{"formula": "bare Ta(110)", "case": "surface Ta atom (bonded to 10 Ta, and to Si of the adsorbate; 0.1 Å above the adsorbate-free surface's top heavy atom) beside reacted SiCl4 (split into ClSi (on Ta) and 3 × Cl (on Ta)), coverage 0.81 per nm²", "xc": "r²SCAN+rVV10", "remark": "other products may be lower", "lower end of the Ta–Ta bond-length range [Å]": 2.82, "maximum bond distance r_max(Ta–Ta) [Å]": 3.35, "tantalum–silicon bond distance to the adsorbate [Å]": 2.86}